HISS predicts that Mo-site Pb (Pb_Mo) (next to 6 Mo and 2 Ta) in TaMo8 (space group I4/mmm, No. 139) (1 out of 24) has a density of states within about 0.4 eV of the Fermi level of 0.422 states/eV per atom.

OFR2 gives a neutral W-on-Nb antisite (W_Nb) in Nb3W (space group R-3m, No. 166) (supercell of 32 atoms) a density of states within about 0.4 eV of the Fermi level of 1.113 states/eV per atom.

r2SCAN predicts that a neutral Co vacancy (site 1 of 2) in FeCoNiB3 (space group Pm) (48-atom cell) (remark: doubtful) has a density of states within about 0.4 eV of the Fermi level of 0.408 states/eV per atom, a spin polarisation near the Fermi level of -5.47 %, a net spin moment of the cell of 10.17 μB and a largest spin moment on one atom of 1.871 μB.

r2SCAN gives Ba-site K (K_Ba) in BaIrF6 (space group R-3m, No. 166) (1 out of 8) (remark: doubtful: the run may have ended in a false, metastable or unconverged electronic or spin state) a density of states within about 0.4 eV of the Fermi level of 0.384 states/eV per atom and a spin polarisation near the Fermi level of -77.00 %.